Within r²SCAN+rVV10, the nonpolar orthorhombic Pbcn polymorph of ZrO2 in which Sc occupies 6.25% of the metal positions and Cl occupies 3.12% of the anion positions (zero stress, one Zr30Sc2O62Cl2 special quasirandom structure (SQS)) is found to have a Q_Bader(Sc), mean of 2.12 e, a Q_Bader(Zr), mean of 2.69 e, a Q_Bader(O), mean of -1.35 e and a Q_Bader(Cl), mean of -0.71 e.

Within r²SCAN+rVV10, monoclinic (P21/c) HfO2 with Sc on 6.25% of the cation sites and Mo on 3.12% of the cation sites (stress-free, one quasi-random Hf29Sc2MoO64 cell) is found to have a Q_Bader(Sc), mean of 2.12 e, a Q_Bader(Hf), mean of 2.72 e, a Q_Bader(Mo), mean of 2.85 e and a Q_Bader(O), mean of -1.34 e.

HfO2 in the tetragonal P42/nmc phase with 3.12% scandium and 3.12% vanadium substitution on the cation sublattice (zero stress, one Hf30ScVO64 special quasirandom structure (SQS)) was studied in r²SCAN+rVV10, where its Q_Bader(Sc), mean equals 2.14 e, its Q_Bader(Hf), mean equals 2.74 e, its Q_Bader(V), mean equals 2.32 e and its Q_Bader(O), mean equals -1.35 e.

centrosymmetric orthorhombic (Pbcn) HfO2 with Sc dopants on 6.25% of the metal sites and dopant-compensating vacancies on 1.56% of the O sites (coherent with the (111) plane of the polar phase at +3% biaxial strain, in its own most stable orientation, one SQS supercell (Hf30Sc2O63)) was studied in r²SCAN+rVV10, where its Q_Bader(Sc), mean equals 2.12 e, its Q_Bader(Hf), mean equals 2.74 e and its Q_Bader(O), mean equals -1.37 e.